First-principles data

Calculations on monoclinic CrFeB8 [P2/m] (under biaxial strain of +2.4% in the (001) plane) with DFT (PBEsol) (remark: doubtful: the average over energy may be far from the value at the Fermi level itself, and can even change the other way) yield a N(E) within ~0.2 eV of E_F of 0.196 states/eV per atom.
Calculations on trigonal PdS2 [P-3m1] (under an applied pressure of 3 GPa) with PW91 yield a N(E) within ~0.2 eV of E_F of 0.325 states/eV per atom.